We ran HSE06 on r2SCAN geometries on β-phase Ga₂O₃ (C2/m) at a doping level of 1.6×10²¹ cm⁻³ (Ta substituting for 4.17% of the Ga atoms) (periodic array of neutral dopants, site beside 6 O, at the undoped r2SCAN lattice, no spin-orbit coupling) (remark: not checked against measurements) and found that its mean energy of the minority-spin Ta d level in the conduction band (above the valence band edge) is 6.50 eV, its bottom of the minority-spin Ta d level in the conduction band (above the valence band edge) is 6.25 eV, its top of the minority-spin Ta d level in the conduction band (above the valence band edge) is 6.83 eV, its filling of the minority-spin Ta d level in the conduction band is 0.0 % and its share on Ta of the minority-spin Ta d level in the conduction band is 60 %.